Calculated properties

When In2 N1 Sb1 [#156] is calculated with PBE (remark: doubtful: it includes the strain energy of another functional's geometry), the formation energy is 0.2 eV per atom.

We ran PBE+U on Cr1 F1 O4 Te1 [#15] and found that its formation energy is -1.8 eV per atom.

We ran PBEsol on Au4Ag [C2/m] and found that its formation energy is 0.0 eV per atom.

When Ca1 F3 Li1 [#63] is calculated with PET-MAD-S 1.6 (machine-learned potential), the formation energy is -3.6 eV per atom.